Calculated properties

At the r²SCAN+rVV10//rev-vdW-DF2 level, Cu(CF3C(O)CC(CF3)O)(cod) adsorbed on Al-terminated θ-CuAl2(001) (cod: 1,5-cyclooctadiene) (remark: the same calculation in rev-vdW-DF2 missed its lab check; some starts fell apart, so it may be short-lived) shows a formation energy relative to Cu(s), CH4(g), H2O(g), HF(g) and H2(g) of 16.52 eV.
According to RPBE//rev-vdW-DF2, the CH2OH adsorbate on the Si/Ti-terminated Ti5Si3(0001) facet (remark: the same calculation in rev-vdW-DF2 missed its lab check; its magnetic state may differ from rev-vdW-DF2's; the program warned about an electronic state) has an energy of formation from CH4(g), H2O(g) and H2(g) of 0.64 eV.
At the DD-PBE0 level, substitutional F at the O site in a-InGaZnO with In:Ga:Zn = 3:2:1 (oxygen position formerly bound to gallium (1.84 Å) and indium (2.08, 2.11 Å), electron chemical potential at the CBM, atomic references ½F2 and ½O2) (remark: a learned potential made the glass; not checked against measurements; one site in one model; includes a lasting rearrangement of the glass) shows a ΔEf (charge -1) of 0.58 eV.
According to optB88-vdW//rev-vdW-DF2, the ruthenium acetylacetonate complex Ru(acac)2 adsorbed on Ru(10-11) (acac: acetylacetonate) (remark: the same calculation in rev-vdW-DF2 missed its lab check) has a ΔEf [Ru(s), CH4(g), H2O(g), H2(g) reference] of 7.51 eV.
According to optB88-vdW//rev-vdW-DF2, Co(CH3CH(CH3)NCHCNCH(CH3)CH3) adsorbed on Co/Si-terminated CoSi(100) (remark: the same calculation in rev-vdW-DF2 missed its lab check) has a ΔEf [Co(s), CH4(g), NH3(g), H2(g) reference] of 5.96 eV.
At the HISS level, Cl interstitial defect in amorphous InGaZnO4, cooling rate = 270 K/ps (EF = E_CBM, with respect to ½Cl2, site geometry at charge -1: chloride ion, d(Cl–Zn) = 2.36 Å, d(Cl–In) = 2.70 Å) (remark: a learned potential made the glass; not checked against measurements; one site in one model; includes a lasting rearrangement of the glass) shows a ΔEf (charge -1) of -1.28 eV.
At the RPBE//rev-vdW-DF2 level, CCHCHC adsorbed on the (131) surface of C54-phase TiSi2 with mixed Si/Ti termination (lattice parameters a < b < c) (remark: the same calculation in rev-vdW-DF2 missed its lab check) shows a formation energy relative to CH4(g) and H2(g) of 5.64 eV.
According to RPBE//rev-vdW-DF2, CHCHC adsorbed on Rh(111) precovered with 7.9 O per nm² (1.01 nm² cell) (remark: the same calculation in rev-vdW-DF2 missed its lab check on clean surfaces; the layer rearranges into a higher form than its reference, and a lower one may exist; the search may have missed a lower arrangement of the layer) has a formation energy relative to CH4(g) and H2(g) of 6.03 eV and a change in E_ads with respect to the pristine surface (positive = less strongly bound) of 1.79 eV.
According to rev-vdW-DF2, AlCl2* on Cu(111) (remark: this method missed its lab check) has a formation energy (reference species: Al(s), HCl(g), H2(g)) of -3.05 eV.
At the HISS level, a Ga vacancy near the interface of Al2O3 on GaN(0001) (3.4 Å into the GaN from interface 1, the Ga face, (0001), of GaN against Al2O3, at a site bonded to 4 N, Fermi level at the VBM of GaN, against α-Ga) (remark: one site in one model; the defect moves or rebonds away from this site; includes a wider rearrangement of the stack; not converged with the cell's size; a hybrid's energy for a metal is a doubtful reference; not checked against measurements) shows a ΔEf, charge state +4 of 0.73 eV, a ΔEf, charge state +3 of 1.53 eV and a ΔEf, charge state +2 of 3.05 eV.
At the rev-vdW-DF2 level, CH3CH2CH2C* on Ir(111) (remark: this method missed its lab check) shows a formation energy relative to CH4(g) and H2(g) of 1.76 eV.
According to r²SCAN+rVV10//rev-vdW-DF2, Al(CH3)Br* on Mo(110) (remark: the same calculation in rev-vdW-DF2 missed its lab check; a bond is so stretched that an adsorbate may be little more than its pieces; some starts fell apart, so it may be short-lived) has a ΔEf [Al(s), HBr(g), CH4(g), H2(g) reference] of -2.87 eV.
According to rev-vdW-DF2, c-C(CH2CH3)CH2CH2CHCH on CoSi2(110) with mixed Co/Si termination (remark: this method missed its lab check) has a formation energy relative to CH4(g) and H2(g) of 5.30 eV.
At the HSE06 hybrid DFT level, one F atom replacing one O atom in amorphous In-Ga oxide (In:Ga atomic ratio 1:2) (mean over sites, EF = E_CBM, vs. ½F2 and ½O2) (remark: a learned potential made the glass; not checked against measurements; some sites trap no further electrons) shows a ΔEf (charge +1) of -0.48 eV.
According to r²SCAN+rVV10//rev-vdW-DF2, the C2 adsorbate on the Al/Ni-terminated NiAl(110) facet (remark: the same calculation in rev-vdW-DF2 missed its lab check) has a formation energy relative to CH4(g) and H2(g) of 3.95 eV.
At the r²SCAN+rVV10//rev-vdW-DF2 level, Ti(cyclo[CCHCHCHCH]) adsorbed on Al-terminated γ-TiAl(110) (remark: the same calculation in rev-vdW-DF2 missed its lab check; the slab's lower magnetic state isn't used) shows a formation energy (reference species: Ti(s), CH4(g), H2(g)) of 5.26 eV.